Calculated properties

We ran hybrid DFT (HSE06) on the (110) face of MgHgSe2 (I-42d) (film thickness 10.6 Å) and found that its electron affinity is 4.1 eV.
When the (010) surface of LaCoC (P21/c) (6.2 Å film) is calculated with DFT (LDA), the electron affinity is 2.6 eV.